We ran rev-vdW-DF2 on the band of the antisymmetric Si-O stretch of O bonded to two Si (the higher in wavenumber of 2 such; one mode per cell) at the reacting site after the step O-H* + O-Si(nPr)Cl2* → (O)2Si(nPr)Cl* + HCl (earlier: Si(nPr)Cl3 binds at O-H and loses Cl as HCl) on amorphous SiO2 with 4.1 OH per nm² (1.5 nm² cell) (remark: such values missed their lab check in r2SCAN+rVV10; one small patch, and a learned potential made the glass; the product may have lower forms) and found that its harmonic frequency ω is 1013 cm⁻¹.